DFT results

## a-Ga-Zn-O (cation ratio Ga:Zn = 1:2), Ga atom (bonded to 4 O at 1.82 to 1.86 Å) (the lower in coupling of 2 such), pristine, quenched model 7
r2SCAN with semicore states results
remark: such values missed their lab check; a learned potential made the glass
quadrupole coupling C_Q of ⁷¹Ga: 10.0 MHz

## amorphous Ga2O3, Ga atom (bonded to 5 O; 2.92 Å from the defect) at interstitial H (charge -1; as a hydroxyl; nearest metals Ga at 2.5 Å, Ga at 2.6 Å, Ga at 2.9 Å, Ga at 3.2 Å and Ga at 3.2 Å)
HSE06 on r2SCAN geometries results
remark: such values missed their lab check; a learned potential made the glass; it may ionize in a larger cell; metals trap two of the electrons
quadrupole coupling C_Q of ⁷¹Ga: 27.2 MHz

## vacuum-separated ZrO2 (101) slab containing 6 cation planes and constructed from the tetragonal structure (space group P42/nmc), 3.6 × 3.6 × 5.2 Å cell setting, bare surfaces, 1 Zr replaced by Ca in the topmost cation layer and 1 O removed from the slab per 45 Å² cell
LDA on r2SCAN+rVV10 geometries results
remark: the same calculation in r2SCAN+rVV10 missed its lab check; the doped film is only metastable with the dopants in the middle; includes a rearrangement of a face with the dopants in the middle
segregation energy from the film's middle (negative if favorable): -1.494 eV per Ca

## gas-phase ion-pair formation e⁻ + NiH(iPr-amd) → NiH⁻ + iPr-amd⁺ (rearranged) + e⁻, iPr-amd: N,N'-diisopropylacetamidinato
r2SCAN-D4//ωB97X-D3(BJ) results
remark: not checked against measurements; a ground state's spin is unsure
thermochemical threshold energy at 0 K: 8.31 eV

## wurtzite-structured ZnO(0001) thin film with rhenium (0001) top and bottom electrodes shorted together, 8 cation monolayers (ML), hcp Re lattice-matched to the film by strain, one domain
r2SCAN+rVV10 results
remark: not checked against measurements; an interface reacted; a band edge is near the Fermi level in r2SCAN+rVV10, so carriers may spill into the film
out-of-plane electric field in the film (negative if it opposes the polarization): 4.5 MV/cm

## product-side complex on the gas-phase ligand-exchange pathway from HfI4 + In(CH3)3 to Hf(CH3)I3 + In(CH3)2I, singlet state
PW6B95-D3(BJ)//ωB97X-D3(BJ) results
remark: not checked against measurements
enthalpy at 298 K relative to the separated reactants: -83.1 kJ/mol

## initially bare 4H-SiC(11-20), after adsorbing 11.2 F per nm², removal of one surface atom as SiF3(g), 1.07 nm² cell
rev-vdW-DF2//r2SCAN+rVV10 results
remark: not checked against measurements; a rebuilt layer, which a real surface needn't reach; an upper bound
removal energy (at the easiest site found, with any ligands taken from the surface): 3.79 eV

## H transfer from adsorbed MoH2 to the Mo/Si-terminated tetragonal MoSi2(110) surface to give MoH* and H*
harmonic transition-state theory on r2SCAN+rVV10//rev-vdW-DF2 results
remark: the same calculation in rev-vdW-DF2 missed its lab check on barriers
log10 of the forward rate constant in s⁻¹ (200 °C): 1.9
log10 of the forward rate constant in s⁻¹ (300 °C): 3.9
log10 of the forward rate constant in s⁻¹ (400 °C): 5.3
log10 of the backward rate constant in s⁻¹ (300 °C, per site at unit coverages): 11.0